Simulation summary

At the optB88-vdW//rev-vdW-DF2 level, the reaction 2 Ti(N(CH3)2)2Cl2(g) + 2 SiH4(g) → TiSi2(s) + TiCl4(g) + 4 CH3NCH2(g) + 6 H2(g) (remark: this method missed its lab check, putting depositions too far uphill) shows an electronic energy of reaction of 5.96 eV, a reaction free energy at 200 °C with each gas at 1 bar of 0.96 eV, a reaction free energy at 300 °C with each gas at 1 bar of 0.10 eV and a reaction free energy at 400 °C with each gas at 1 bar of -0.78 eV.
According to LAK on r2SCAN geometries, rutile GeO₂ (P42/mnm) containing 7.5×10²⁰ cm⁻³ substitutional Ta on Ge sites (2.08% site fraction) (non-SOC calculation, ordered array of neutral impurities, host at its undoped r2SCAN lattice constants) (remark: not checked against measurements; dopant states pin the Fermi level, so the carrier count is an estimate) has a folding-corrected conduction band slope dE/dk relative to the undoped band's, at the energy one electron per dopant would fill up to of 0.99, a spectral weight of the unfolded conduction band at the hypothetical EF for n = N_dopant of 97 %, a Ta contribution to the conduction band at the energy reached by filling it with one electron per dopant of 0.2 % and a contribution of the replaced host atom to the conduction band before doping, at the Fermi level for one electron per dopant of 1.2 %.
According to r2SCAN on HSE06 geometries, the W-vacancy pair (W_In–V_In) in InGaZnO₄ [P2/m] (Ga and Zn ordered in rows, charge -1, spin 1/2, on the In site with 6 O at a mean 2.19 Å and the In site with 6 O at a mean 2.19 Å, about C1 symmetry, nucleus: O with 1 W at 2.03 Å, 1 Zn at 2.03 Å and 2 In at 2.21 to 2.27 Å, 2.03 Å from the atom with the most spin) (remark: sensitive to the k-mesh; in a test radical the isotropic part was over 25% off the all-electron value) has a Fermi contact hyperfine coupling a_iso of ¹⁷O of -7.70 MHz and a uniaxial hyperfine constant b of the oxygen-17 nucleus (A∥ = a + 2b) of -5.47 MHz.
According to PBEsol, the band of the torsion of OH bonded to Si (one mode per cell) at the reacting site before the step Si-O-H* + HfCl4 → Si-O-HfCl3* + HCl (earlier: SiCl4 binds at O-H and loses Cl as HCl, then H2O replaces the grafted group's Cl with OH, releasing HCl (three times)) on hydroxylated (101) face of α-cristobalite SiO₂ with 4.9 OH nm⁻² present as single silanols (lateral cell size 1.6 nm²) (remark: not checked against measurements; less sure, as it couples to atoms that were held) has an IR band intensity per simulation cell (electric field along the surface normal) of 0.1 km/mol.
At the PBEsol on HSE06 geometries level, the Ga–vacancy pair (Ga_Ge–V_Ge) in α-Ge (at the measured lattice, charge -2, spin 1/2, about Cs symmetry, nucleus: Ge with 4 Ge at 2.45 to 2.48 Å, 4.29 Å from the atom with the most spin, mean of 2 alike) (remark: probably depends on the cell's size; sensitive to the k-mesh; the isotropic part lacks core polarization) shows an isotropic hyperfine coupling A_iso of the ⁷³Ge nucleus of -3.72 MHz and a ⁷³Ge axial hyperfine parameter b (defined by A∥ = a + 2b) of -1.08 MHz.
At the HISS level, interstitial hydrogen close to the interface of a-HfO₂ on 1L MoS₂ (depth 0.4 Å in 1L-MoS₂ (from interface 2), 1 O neighbours at q = +1, 1 Hf neighbours at q = -1) (remark: one site in one model; a metastable level in HSE06; the same calculation in HSE06 missed its lab check) shows an ε(0/-1) − E_VBM (monolayer MoS₂) of 2.05 eV.
At the r2SCAN on HSE06 geometries level, a Ga-on-Zr substitution in monoclinic ZrO₂ [P2₁/c] (charge +2, spin 3/2, about C1 symmetry, nucleus: Ga with 5 O at 1.87 to 2.17 Å, part of the defect, 2.17 Å from the atom with the most spin) (remark: a lower, rearranged state exists) shows an e²qQ/h for ⁶⁹Ga of -24.7 MHz and a Voronoi spin population of the atom of -0.013 electrons.
At the PBEsol on rescaled r2SCAN geometries level, interstitial He in Ti2N [P42/mnm] (another low site, He next to 4 Ti and 4 N, 1.93 Å from the nearest ideal Ti site) (remark: not checked against measurements) shows a ZPE-uncorrected site energy measured from the r2SCAN-preferred helium site (coordination of 4 Ti and 1 N) of -0.04 eV.
At the transition-state theory on r2SCAN+rVV10 level, a single Al adatom on Mo(211) (remark: this method missed its lab check on barriers; the slab's magnetism may be an artefact) shows a per-path rate constant for hopping in the direction with the second-lowest barrier at 25 °C of 1.5e-19 s⁻¹, a per-path rate constant for hopping in the direction with the second-lowest barrier at 100 °C of 3.6e-13 s⁻¹, a per-path rate constant for hopping in the direction with the second-lowest barrier at 250 °C of 6.8e-06 s⁻¹ and a per-path rate constant for hopping in the direction with the second-lowest barrier at 400 °C of 0.074 s⁻¹.
At the DD-RSH-CAM level, an Ir-on-Mo substitution in 2H-MoTe₂ shows a ZPL for capture of a valence-band hole (initial charge state -1) of 0.74 eV, a reorganization energy for hole capture by the q = -1 defect of 0.12 eV, an average vibrational quantum for hole capture by a center of charge -1 of 13 meV, a Huang–Rhys factor (lower bound) for hole capture in the -1 charge state of 8.8, a classical barrier for nonradiative hole capture in charge state -1 of 0.84 eV and a vertical emission energy for radiative hole capture by the -1 state of 0.63 eV.
At the DD-PBE0 on r2SCAN geometries level, an extra Co atom in amorphous silicon oxycarbide with 9% C and no H (charge +2, Fermi level at mid-gap, mean over cells' lowest sites) (remark: not checked against measurements; the glass is a bond-switching model) shows an E_sol (ref. free Co atom) of -0.95 eV.
According to r2SCAN+rVV10, single-layer α-In₂Se₃-structured Ga₂Se₂Te with atomic planes Se/Ga/Se/Ga/Te from the bottom up (relaxation started from the polar configuration with the tetrahedral metal site below the octahedral one) (remark: not checked against measurements; another form is lower than the polar one) has a vacuum-aligned VBM at Γ (upper-side vacuum) of -5.221 eV and a Γ-valley conduction band edge Ec relative to the vacuum level on the upper side of -4.936 eV.
According to r2SCAN+rVV10, a loss peak (mostly the bend of NH bonded to two Si) in the infrared difference spectrum (after less before, reacting groups only, field normal to the surface, 20 cm-1 line width) of the step N-H* + MoCl5 → N-MoCl4* + HCl on β-Si₃N₄(0001) covered with NH₂ (6.0 nm⁻²) and NH (6.0 nm⁻²) (lateral cell size 1.5 nm²) (remark: not checked against measurements; other bonds also changed, which the equation doesn't show; the product may have lower forms) has an IR intensity loss per cell (equivalent single line of the same peak height) of 28 km/mol.
According to PBEsol on rescaled r2SCAN geometries, a pair of substitutional Al and S atoms on the Ru sublattice of Ru [P6₃/mmc] (96-site cell, d_pair = 3.73 Å, site-to-site distance 4.27 Å, 3 host neighbors in common) (remark: the same calculation in r2SCAN missed its lab check on indium's pairs in Cu and Ag; the interaction reaches far, so further shells and periodic images may matter) has a pair binding energy (positive when binding is favorable) of -0.128 eV.
According to LC-ωPBE-D3(BJ)/SMD//B3LYP-D4 with no outer waters, the aqueous conversion of [Ge(C3H2O4)(H2O)] (trigonal pyramidal, singlet, ligand bound by 2 carboxyl O) to [Ge(C3H2O4)(H2O)2] (seesaw, singlet, ligand bound by 2 carboxyl O) (balanced by liquid water; ligand, in any protonation state: malonate) (remark: not checked against measurements) has a standard Gibbs energy change at 25 °C of 13.2 kJ mol⁻¹.
According to r2SCAN+rVV10, Al/Ta(110) (single adatom, 3% biaxial tensile strain) (remark: this method missed its lab check on metal adatoms) has an adsorption energy referenced to the isolated gas-phase atom (negative if bound) of -4.070 eV.
According to r2SCAN, vacancy-mediated migration of Ti in Ni₂Si [Pnma] (Ni-site species + V_Ni pair, cell setting with b < a < c) has a QB(Ti, TS) from Bader charge analysis of 1.33 e, a Ti magnetic moment at the saddle point of 0 μB, a saddle-point relaxation volume of 6.2 Å^3, a nearest titanium-silicon distance at the transition state of 2.45 angstrom and a nearest titanium-nickel distance at the transition state of 2.50 angstrom.
According to r2SCAN+rVV10, the reaction Si-CH3 + HBr → Si-Br + CH4 of one molecule with one Si-CH3 bond in a-SiC:H with 42 at.% H (modeled as Si₄₀C₄₄H₆₀) (at one 1.89 Å bond picked for a low product, with the attacked Si bonded to 4 C, and the leaving C to 3 H and 1 Si at angles of 104°, 109° and 122° to the bond, in the product) (remark: the glass is a bond-switching model) has a Bader charge on the attacked Si atom of 2.72 e and a Bader charge of the bromine from the molecule of -0.70 e.
At the HSE06 level, a Ga dangling bond (backed by three N) with added H near the interface of Si3N4 on GaN(1-100) (0.6 Å into the GaN from interface 1) (remark: one site in one model; shallow levels aren't counted; a lower structure may be missing; the carrier is trapped on other atoms nearby) shows a stable charge state q at EF = EV (GaN) of 1 e and a stable charge state for the Fermi level at the GaN conduction band minimum of 0.00 e.
At the PBEsol on HSE06 geometries level, the Ga-vacancy pair (Ga_Si–V_Si) in zinc-blende Si₀.₅Ge₀.₅ (an ordered alloy, charge 0, spin 1/2, about C1 symmetry, nucleus: Si with 4 Ge at 2.39 to 2.41 Å, 2.4 Å from the atom with the most spin) shows a Voronoi spin population of the atom of 0.035 electrons.
According to rev-vdW-DF2, CH₃CH₂CH* → CH₃CH₂C* + H*, Al/Cu-terminated θ-CuAl₂(101) has a transition-state C–H bond length for the bond being broken of 1.73 angstrom, a transition-state imaginary-mode wavenumber with immobile slab atoms, sign dropped of 972 cm^-1, a Bader charge on the adsorbate in the transition state (net) of -1.52 e and a ZPE correction to Ea,fwd of -0.13 eV.
At the harmonic transition-state theory on optB88-vdW//rev-vdW-DF2 level, the reaction Si(CH3)(N(CH3)2)* → SiN(CH3)2* + CH3* on W(110) (remark: the same calculation in rev-vdW-DF2 missed its lab check on barriers) shows a log10(k1/s⁻¹), forward step, T = 200 °C of 1.6, a log10(k1/s⁻¹), forward step, T = 300 °C of 3.5, a log10(k1/s⁻¹), forward step, T = 400 °C of 4.8 and a log10 of the site-normalized backward rate constant in s⁻¹ at unit coverages, 300 °C of 1.3.
According to r2SCAN+rVV10 on rescaled rev-vdW-DF2 geometries, outward diffusion of F at the Si-terminated NiSi2(111) surface (the most weakly bound atom of an adsorbed layer of 9.8 F atoms/nm² (5 per cell), with the others left on the surface, from its most stable site up to 2.58 Å deep to that on the surface) (remark: not checked against measurements; the saddle leads to a state with another adatom moved; not the effective barrier, as the route passes a lower minimum that would trap the atom) has an ETS − EIS without zero-point energy of -0.02 eV.
According to r2SCAN+rVV10, the etch step *YF3 + HF(g) → *YF3-F + H (on 1 O), where F is shared with Y (HF splitting its H-F bond) on Y₂O₃(111) (bixbyite), fluorinated with 9.3 F atoms per nm² (periodic slab with a lateral area of 1.94 nm²) (remark: not checked against measurements; the surface has many forms, and lower ones may exist) has a reactant adsorption energy (negative if bound) of -0.88 eV and a reaction energy ΔEr (product relative to isolated reactants) of -0.10 eV.
At the optB88-vdW//rev-vdW-DF2 level, the reaction Ir(cod)(Cp)* + O* → Ir(cod)* + cyclo[CH(O)CHCHCHCH]* on Ir(211) (cod: 1,5-cyclooctadiene) (remark: the same calculation in rev-vdW-DF2 missed its lab check; an adsorbate's ring lies on the surface, and has nearly left its metal; the saddle is only one stage's, and another may be higher; the barrier may be far too high, as the path may not begin at the reactant's lowest pose; DFT didn't follow the whole path) shows an activation energy Ea (reference: reactants adsorbed separately) of 2.66 eV.
According to transition-state theory on r2SCAN+rVV10, the reaction Si-O + HCl → Si-Cl + H-O of one molecule with one Si-O bond in amorphous Hf2Si2O5N2 (at one 1.67 Å bond picked as typical, with the attacked Si bonded to 2 O and 2 N, and the leaving O to 2 Si at an angle of 129° to the bond) (remark: not checked against measurements; a learned potential made the glass; other bonds change too; the highest of 2 saddles; rough, as the saddle's unstable mode wasn't resolved; no tunnelling or back reaction) has a pre-exponential factor including the ZPE term at 25 °C (log10 of the value in s⁻¹) of 11.9, a pre-exponential factor including the ZPE term at 400 °C (log10 of the value in s⁻¹) of 12.3 and a pre-exponential factor including the ZPE term at 900 °C (log10 of the value in s⁻¹) of 12.4.
At the r2SCAN+rVV10 level, the reaction H2O(g) → O(surface) + H2(g) on CoSi₂(111) with an Si-Co-Si surface trilayer, originally bare, with an adsorbed O density of 16.4 atoms nm⁻² (lateral cell area of 1.10 nm²) (remark: not checked against measurements; a rebuilt layer, which a real surface needn't reach; the slab may be too thin) shows a ΔEr averaged over coverage from 0 to this value of -1.77 eV.
According to HSE06, H interstitial (H_i) near the interface, o-Hf₀.₅Zr₀.₅O₂(100) on a-Al₂O₃ (at a depth of 6.4 Å inside orthorhombic Hf₀.₅Zr₀.₅O₂ measured from interface 1, with 1 O bond(s) in the +1 charge state and 1 Hf plus 2 Zr bonds in the -1 charge state) (remark: one site in one model; the H stays a proton, with its electrons on the stack's own atoms) has a net spin moment of the cell at charge 0 of 1 μB, a shortest interatomic distance from the H atom to a bonded neighbour, O, charge state 0 of 1.000 angstrom, an IAO-based partial atomic charge on H at total charge 0 of 0.30 e and a Hirshfeld spin moment of the Zr atom carrying the most spin, charge state 0 of 0.23 μB.
According to r2SCAN+rVV10, a single Zn atom adsorbed on clean ZrN(100) (remark: this method missed its lab check on metal adatoms; the program warned about an electronic state) has an adsorption energy referenced to the isolated gas-phase atom (negative if bound) of -0.910 eV.
According to r2SCAN, a Zn atom (with a share of the trapped electrons; neighbours O at 1.98, 2.01 and 2.03 Å; nearest metal In at 2.61 Å; 2.52 Å from the defect) at interstitial H (charge -1; as a hydroxyl; nearest metals Zn at 2.3 Å, In at 2.5 Å, Zn at 2.5 Å, Zn at 2.7 Å and In at 3.0 Å) in amorphous In-Zn oxide (In:Zn = 1:1) (remark: a learned potential made the glass; it may ionize in a larger cell; metals trap two of the electrons, and in HSE06 such forms are almost never as stable as charge +1; includes a lasting rearrangement of the glass) has a defect-induced increase in the s-electron population of the atom's sphere of 0.06.
At the HSE06 level, Be on Al's site in InAlP2 [P-4m2] shows a shortest Be–P bond length, q = 0 of 2.23 angstrom, a Be off-site displacement, q = 0 of 0.01 angstrom, a shortest Be–P bond length, q = -1 of 2.24 angstrom and a Be off-site displacement, q = -1 of 0.01 angstrom.
According to r2SCAN, a Ga atom (bonded to 5 O; to 6 O without the defect; 2.70 Å from the defect) at interstitial H (charge -1; as a hydroxyl; nearest metals Ga at 2.4 Å, Ga at 2.5 Å, In at 2.6 Å, Ga at 2.7 Å and In at 2.9 Å) in a-InGaZnO (In:Ga:Zn = 2:3:1) (remark: not checked against measurements; a learned potential made the glass; it may ionize in a larger cell; metals trap two of the electrons, and in HSE06 such forms are almost never as stable as charge +1; without the cell's charged background, about 0.2 eV higher per unit of positive charge; with the core hole its sign may differ) has a ΔEB(Ga 1s, initial state) with respect to the pristine-film Ga average of 0.11 eV and a Ga 1s BE shift (initial state only, same atom, defective minus pristine) of 0.26 eV.